crystal; symmetry; method; result
Y₂NiCoO₆; R-3, no. 148; r2SCAN+U; "avg. Bader vol. (Y) 12.2 Å³; avg. Bader vol. (Ni) 7.9 Å³; avg. Bader vol. (Co) 6.5 Å³; avg. Bader vol. (O) 11.2 Å³"
ZrCo₂Cu; P4/mmm, no. 123; r2SCAN; "avg. Bader vol. (Zr) 12.2 Å³; avg. Bader vol. (Co) 13.4 Å³; avg. Bader vol. (Cu) 13.2 Å³"
Ho7Rh3; P63mc; r2SCAN; "avg. Bader vol. (Ho) 21.9 Å³; avg. Bader vol. (Rh) 32.0 Å³"
NbFe₂; Fd-3m, no. 227; r2SCAN; "avg. Bader vol. (Nb) 15.1 Å³; avg. Bader vol. (Fe) 13.0 Å³"
Sr₆YAl(BO₃)₆; R-3, no. 148; r2SCAN; "avg. Bader vol. (Sr) 16.3 Å³; avg. Bader vol. (Y) 12.2 Å³; avg. Bader vol. (Al) 3.2 Å³; avg. Bader vol. (B) 1.5 Å³; avg. Bader vol. (O) 14.8 Å³"
TaMo₇; Pmmm, no. 47; r2SCAN; "avg. Bader vol. (Ta) 14.9 Å³; avg. Bader vol. (Mo) 16.0 Å³"
Tm₂Ni₃Si₅; Ibam, no. 72; r2SCAN; "avg. Bader vol. (Tm) 14.2 Å³; avg. Bader vol. (Ni) 14.2 Å³; avg. Bader vol. (Si) 14.8 Å³"
Mg₂PdGa; P2₁/m, no. 11; r2SCAN; "avg. Bader vol. (Mg) 6.7 Å³; avg. Bader vol. (Pd) 31.1 Å³; avg. Bader vol. (Ga) 26.1 Å³"
Cs₂SiBr₆; Fm-3m, no. 225; r2SCAN+rVV10; "avg. Bader vol. (Cs) 35.8 Å³; avg. Bader vol. (Si) 6.7 Å³; avg. Bader vol. (Br) 35.8 Å³"
Ca₂Pd₅Sn; I4mm, no. 107; r2SCAN; "avg. Bader vol. (Ca) 11.8 Å³; avg. Bader vol. (Pd) 20.1 Å³; avg. Bader vol. (Sn) 20.4 Å³"
NiGa₄; Im-3m, no. 229; r2SCAN; "avg. Bader vol. (Ni) 12.9 Å³; avg. Bader vol. (Ga) 17.9 Å³"
BaRh₂Ga; R-3m, no. 166; r2SCAN; "avg. Bader vol. (Ba) 29.6 Å³; avg. Bader vol. (Rh) 23.1 Å³; avg. Bader vol. (Ga) 19.2 Å³"